Simulation summary

compound; functional; ΔH_f [eV per atom]
L12 Ni₃Mn; GGA-PBE; -0.12